First-principles data

r²SCAN gives an O atom (bonded to 1 In, 1 Ga and 1 Zn; 2.92 Å from the defect) at an O vacancy holding one H (charge +1; as H on metal; the missing O was bonded to 2 In, 1 Ga and 1 Zn; nearest metals Ga at 1.7 Å, In at 2.1 Å, In at 2.6 Å, Zn at 2.6 Å and Ga at 3.7 Å) in amorphous In-Ga-Zn-O (In:Ga:Zn = 1:3:2) (remark: such values missed their lab check; a learned potential made the glass) a NQCC C_Q for ¹⁷O of 4.88 MHz and a quadrupolar asymmetry of 0.61.
r²SCAN predicts that an O atom (bonded to 1 In, 1 Ga and 1 Zn; to 1 In, 1 Ga and 2 Zn without the defect; 1.92 Å from the defect) at interstitial H (charge -1; as a hydroxyl; nearest metals Ga at 2.4 Å, In at 2.5 Å, In at 2.7 Å, In at 2.9 Å and In at 3.1 Å) in non-crystalline InGaZnO4 (remark: such values missed their lab check; a learned potential made the glass; metals trap two of the electrons, and in HSE06 such forms are almost never as stable as charge +1; includes a lasting rearrangement of the glass) has a NQCC C_Q for ¹⁷O of 4.48 MHz and a quadrupolar asymmetry of 0.82.